DFT results

Task: estimate the DFT-r2SCAN result for an O atom (bonded to 1 In and 2 Ga; 3.63 Å from the defect) at interstitial H (charge +1; as a hydroxyl; nearest metals Ga at 2.5 Å, In at 2.6 Å, In at 2.8 Å, Zn at 2.8 Å and Ga at 2.8 Å) in amorphous InGaZnO4 (remark: such values missed their lab check; a learned potential made the glass).
Answer: ¹⁷O C_Q -4.47 MHz and EFG asymmetry parameter η 0.69